Calculated properties

1. Cu2MoSe4 in I-42m, sheet, 4 layers: optPBE-vdW E_vac − E_VBM 5.42 eV
2. AgCd2GaSe4 in I-42m, (100) face, slab thickness = 15.0 Å: r²SCAN+rVV10 E_vac − E_VBM 6.15 eV
3. CsRb2MgBr5 in Immm, (100) face, slab thickness = 5.2 Å: LDA E_vac − E_VBM 5.42 eV
4. Li2CaAg2As2 in R-3m, (11-20) face, slab thickness = 11.0 Å: HSE E_vac − E_VBM 4.49 eV